DFT results

* ZnLi3 (space group Pm-3m), on the lattice of ZnAg3: rMS-RPBEl N(E) within ~0.2 eV of EF 0.393 states/eV per atom, ⟨vF⟩ 7.967 10⁵ m/s
* MoAlC (space group P4/nmm): TM N(E) within ~0.2 eV of EF 0.483 states/eV per atom
* Sn2Ge4SiC (space group Fmm2), +2.4% uniaxial strain along [001]: HSE03 N(E) within ~0.2 eV of EF 0.020 states/eV per atom, energy difference ΔE with respect to the unstrained lattice 4.021 meV atom⁻¹, uniaxial stress σ (positive in tension) 2.496 GPa
* NiZnGaAl (space group F-43m): HSE06 N(E) within ~0.2 eV of EF 0.377 states/eV per atom, ⟨vF⟩ 7.946 10⁵ m/s